First-principles data

Task: estimate the HSE06-D3(BJ)//r²SCAN+rVV10 result for the reaction [C7H5O2]* + MoCl5 → Cl* + [C7H5O2]MoCl4 at a full inhibitor layer of benzoic acid (bound by PhCOOH + NH2* → C7H5O2* + NH3; 4.3 per nm²) on amorphous Si3N4 with 4.3 NH2 and 4.3 NH per nm² (1.16 nm² cell) (remark: not checked against measurements; from a constrained structure, not a true saddle; its edge-sharing tetrahedra may be unusually reactive; its electronic state is in doubt; one patch of a glass that a learned potential made; the slab has a lower form).
Answer: activation energy Ea referenced to the adsorbed state 4.22 eV

Task: estimate the HSE06-D3(BJ)//r²SCAN+rVV10 with a CCSD(T) cluster correction result for the etch step (*O)2SiF2 + CH3F(g) → (*O)SiF3 + *OCH3 (CH3F breaking the Si-O back bond) on a-SiO2 (4.1 F/nm²) (cleavage of the 1.61 Å bond of the Si initially coordinated by F at 1.56 and 1.58 Å and O at 1.60 and 1.61 Å, cell area 1.45 nm²) (remark: r2SCAN+rVV10 missed its lab check on barriers; one patch of a glass that a learned potential made; one site of one small amorphous model; the surface is metastable, as it has a lower form).
Answer: forward barrier from the adsorbed state 2.66 eV, transition-state energy relative to the separated reactants 2.38 eV, reverse barrier height 2.68 eV and ΔE‡_overall (maximum of Ej − Ei with state j after state i) 2.66 eV

Task: estimate the HSE06-D3(BJ)//r²SCAN+rVV10 with a CCSD(T) cluster correction result for the reaction CH2CH(CH3)2* → H* + CH2C(CH3)2(g) (β-hydride elimination; the group's β H atom goes to the Si atom that bore the alkyl) at the two atoms of one dimer (Si-CH2CH(CH3)2 and Si-H) on otherwise H-covered Si(001)-2×1 (2.36 nm² cell) (remark: not checked against measurements).
Answer: activation energy 3.17 eV and transition-state energy relative to the adsorbed products 1.92 eV

Q: What does rev-vdW-DF2//r²SCAN+rVV10 give for the reaction Si (adatom) + In (top layer) → Si (top layer) + In (adatom) (an adatom's exchange into the top layer) on bare InAs(110) (1.57 nm² simulation cell) (remark: not checked against measurements)?
A: The activation barrier is 0.30 eV and the activation energy of the reverse reaction is 1.59 eV.

Task: estimate the RPBE//r²SCAN+rVV10 result for the reaction CH4(g) + H* → CH3* + H2(g) (exchange with a surface group; the two bonds swap partners) at a surface Si atom at a step's edge on H-covered 4H-SiC(000-1) with bilayer steps (2.62 nm² cell) (remark: not checked against measurements).
Answer: Ea (relative to the adsorbed state) 3.66 eV, transition-state energy relative to the separated reactants 3.75 eV, barrier for the back reaction of the adsorbed products 3.04 eV and max(Ej − Ei) over all states i and later states j of the reaction path, including the desorbed state 3.75 eV

Task: estimate the HSE06-D3(BJ)//r²SCAN+rVV10 result for the reaction GeH4(g) + H* → GeH3* + H2(g) (exchange with a surface group; the molecule's Ge atom gives one of its own H atoms to the leaving group, and takes the surface's) at a surface Ge atom on H-covered Ge(001)-2×1 (2.56 nm² cell) (remark: not checked against measurements; a lower path may exist).
Answer: Ea (relative to the adsorbed state) 2.15 eV, transition-state energy relative to the separated reactants 1.83 eV, barrier for the back reaction of the adsorbed products 2.44 eV and max(Ej − Ei) over all states i and later states j of the reaction path, including the desorbed state 2.15 eV

Task: estimate the r²SCAN+rVV10 result for the ligand transfer F* + TiCl4 → Cl* + TiFCl3, which hands Cl to a top Al atom (originally bonded to 2 O and 2 F) on fluorinated α-Al2O3(0001), θ(F) = 10.2 nm⁻² (in-plane supercell area: 1.37 nm2) (remark: this method missed its lab check on barriers; a higher saddle may lie on the way; a lower path may exist; the starting site has a lower form).
Answer: activation energy Ea, referenced to the adsorbed state 0.07 eV, transition-state energy relative to the separated reactants -0.79 eV, ETS − E_products(ads) 0.23 eV and largest cumulative energy rise from any state to a later one on the reaction and desorption pathway 1.01 eV

Q: What does ωB97M-V//r²SCAN+rVV10 give for the reaction SiH3Cl(g) → SiH3* + Cl* (dissociative adsorption; SiH3 goes to the Ge atom and Cl to the Si atom) at the two atoms of one dimer (bare Si and bare Ge) on otherwise H-covered Si(001)-2×1 (2.36 nm² cell) (remark: r2SCAN+rVV10 missed its lab check on barriers)?
A: The Ea (relative to the adsorbed state) is 0.30 eV, the transition-state energy relative to the separated reactants is -0.26 eV, the activation energy of the reverse reaction is 2.04 eV and the overall barrier height, largest energy difference between any state and a later, higher one is 0.30 eV.

Q: What does r²SCAN+rVV10 give for the reaction Ru(acac)2(CO)2 → Ru(acac)(CO)2* + acac* (Ru(acac)2(CO)2 = bis(acetylacetonato)dicarbonylruthenium) on bare W(110) (1.48 nm² cell) (remark: this method missed its lab check on barriers; crowded by its periodic images; the adsorbed molecule has a nearly broken bond; the saddle covers only part of the step)?
A: The activation energy Ea referenced to the adsorbed state is -0.01 eV.

Task: estimate the optB88-vdW//r²SCAN+rVV10 result for the reaction C4H10O3P* + H* → BuPO3H2 at a full inhibitor layer of butylphosphonic acid (bound by BuPO3H2 + OH* → PC4H10O3* + H2O; 3.3 per nm²) on amorphous HfO2 film surface with an areal OH density of 6.7/nm² (1.19 nm² periodic slab model) (remark: r2SCAN+rVV10 missed its lab check on layers' densities and losses; an unconfirmed saddle; one patch of a glass that a learned potential made; other bonds change too).
Answer: activation energy 0.68 eV